{"compound": "Pd₃PtSr₂", "space_group": "R-3m", "system": "neutral vacancy on the Pd sublattice, 24-atom cell, from the pure elements", "method": "r²SCAN", "formation enthalpy [eV]": 1.79}